Y5Bi4Te (I4/m) / GAM / density of electronic states g(E) within roughly 0.2 eV on either side of the Fermi level: 0.246 states/eV per atom
MoPt2 (Cmcm), substitutional Pb on the Mo site, 1 in 12 / DFT (r2SCAN) / lattice parameter a: 8.359 Å / b-axis lattice constant: 4.852 Å / cell length c: 4.552 Å / mean distance between the dopant and its 12 nearest neighbours: 2.857 Å / lattice volume change on a per-atom basis: 1.483 %
La4GeAsS2 (P2/m), neutral As-on-S antisite (site 1 of 2), 32-atom cell / DFT-PBEsol / density of electronic states g(E) within roughly 0.4 eV on either side of the Fermi level: 0.307 states/eV per atom
monoclinic Ag2CO3, substitutional Co on the C site, 1 in 6 / r²SCANh / computed maximum gap around the Fermi energy: 1.023 eV / maximum site-projected spin moment: 2.928 Bohr magnetons [observed: undoped Ag2CO3 (monoclinic, P21/m): band gap = 2.5 eV]
La6C2N (C2/m), (010) surface, 7.3 Å film / vdW-DF-C09 (remark: doubtful: it includes the strain energy of another functional's geometry) / surface energy per unit area: 1.15 J/m²
HfCo2Al5 (I4/mmm), substitutional Au on the Co site, 1 in 8 / r²SCAN+rVV10 / density of electronic states g(E) within roughly 0.4 eV on either side of the Fermi level: 0.377 states/eV per atom
GeSi11 (C222), substitutional Bi on the Ge site, 1 in 4 / r²SCAN+rVV10 (remark: doubtful: it includes the strain energy of another functional's geometry) / substitution energy E_sub: 1.66 eV
In (I4/mmm) / DFT (r2SCAN) / density of electronic states g(E) within roughly 0.4 eV on either side of the Fermi level: 0.433 states/eV per atom
Sr2ZnO3 (C2/c) / HSE12s / computed Eg (direct): 4.494 eV
Hg5SeTe4 (I-4) / DFT-PBEsol / formation energy from the elements: -0.13 eV/atom
Nb13Au3 (Pmmm), neutral C interstitial, 32-atom cell, Nb-rich / SOGGA (remark: doubtful: it includes the strain energy of another functional's geometry) / defect formation energy: 0.64 eV
WCo8 (I4/mmm) / r²SCAN+rVV10 / density of electronic states g(E) within roughly 0.4 eV on either side of the Fermi level: 1.014 states/eV per atom / spin polarization P close to the Fermi level: -38.60 % / maximum site-projected spin moment: 1.765 Bohr magnetons
Sr3ScTa2O9 (P-3m1), substitutional Ba on the Sr site (site 2 of 2), 1 in 6 / hybrid DFT (HSE06) / density of electronic states g(E) within roughly 0.4 eV on either side of the Fermi level: 0.175 states/eV per atom
SrRu2O6 (P-31m), substitutional Re on the Ru site, 1 in 6 / DFT-PBEsol / total spin moment ms of the cell: 0.996 Bohr magnetons / maximum site-projected spin moment: 0.868 Bohr magnetons
Y3IrPd2Al3 (P-62m), (10-10) surface, 6.0 Å film / DFT (LDA) / density of electronic states g(E) within roughly 0.2 eV on either side of the Fermi level: 0.565 states/eV per atom
CaPt7Sb2P2 (I4/mmm) / DFT (r2SCAN) / lattice parameter a: 3.929 Å / cell length c: 29.37 Å
CsBeBr3 (C2/m), neutral Be vacancy, 40-atom cell, from the pure elements / r²SCAN+SOC (remark: doubtful: it includes the strain energy of another functional's geometry) / defect formation energy: 4.71 eV
HgZn3STe3 (Amm2), (010) surface, 12.7 Å film / DFT-PBEsol / surface energy per unit area: 0.35 J/m²
AuAlS2 (P42/m), neutral Au vacancy, 32-atom cell / DFT (r2SCAN) / average outward breathing displacement of the defect's nearest neighbours: -0.287 Å / maximum host-atom displacement Δr_max: 0.287 Å
Nb5V3C3N5 (P3m1), substitutional Hf on the Nb site (site 1 of 5), 5% Hf / DFT (r2SCAN) / density of electronic states g(E) within roughly 0.4 eV on either side of the Fermi level: 0.514 states/eV per atom
ramsdellite TiO2 (Pnma), substitutional Mg on the Ti site, 1 in 8 / PBE0 / computed maximum gap around the Fermi energy: 3.324 eV / computed HOMO-LUMO gap: 3.324 eV / total spin moment ms of the cell: 2 Bohr magnetons / maximum site-projected spin moment: 0.564 Bohr magnetons [observed: undoped TiO2 (phase not stated): band gap = 3.0 eV (298 K)]
Ca2MgPAs (Cmc21) / hybrid DFT (HSE06) / harmonic average of the effective mass of holes over crystal directions: 0.440 m_e
Hf4SnC2Se (P-6m2), Br substituting for Se, 1 in 4 / DFT (r2SCAN) (remark: doubtful) / substitution energy E_sub: 1.43 eV
Fe11Si5 (Pm-3m), substitutional Ge on the Fe site (next to 8 Fe), 1 in 22 / DFT-PBEsol / density of electronic states g(E) within roughly 0.4 eV on either side of the Fermi level: 0.678 states/eV per atom / spin polarization P close to the Fermi level: 37.12 % / total spin moment ms of the cell: 20.03 Bohr magnetons / maximum site-projected spin moment: 2.607 Bohr magnetons
LaCu2InO4 (P-3m1) / DFT-PBEsol / average electron effective mass: 0.42 m_e
BaIrIn2 (R3m), (11-20) face, 4.7 Å film / hybrid DFT (HSE06) / computed bandgap: 0.00 eV
Rb2HfF6 (P-3m1), (11-20) surface, 9.1 Å film / hybrid DFT (HSE06) / computed bandgap: 7.95 eV
Ca2Au2Zn, (100) film, about 11 Å thick (on the ordered crystal's own axes) / DFT (LDA) / work function Φ: 3.04 eV
ScHf2Pt2 (P4/mbm), neutral Hf-on-Sc antisite, 30-atom cell / HISS / density of electronic states g(E) within roughly 0.4 eV on either side of the Fermi level: 0.634 states/eV per atom
NaGdSe2 (R-3m) / DFT-PBEsol / maximum site-projected spin moment: 6.936 Bohr magnetons
Ca2HfIr3 (P63/mmc), neutral Ca vacancy, 36-atom cell / DFT (r2SCAN) / average outward breathing displacement of the defect's nearest neighbours: -0.049 Å / maximum host-atom displacement Δr_max: 1.427 Å
CsRbLiDyBr6 (Pmmm) / DFT-PBEsol / average distance between Cs and its 12 nearest neighbours: 3.874 Å